Formula  System  Method  r(Cu–O) of the reacting bond in the first reactant [Å]  Cu–O Mayer bond order in the first reactant (reacting bond)  Hirshfeld charge of Cu in the first reactant [e]  d(H–Si) of the reacting bond in the second reactant [Å]  Mayer's bond order for the reacting hydrogen-silicon bond in the second-listed reactant
silylation Cu(acac)2 + SiHCl3 → Cu(SiCl3)(acac) + acacH in the gas phase  Hacac: acetylacetone (enol), acac: acetylacetonate  ωB97X-D3(BJ)  1.92  1.16  0.65  1.47  0.94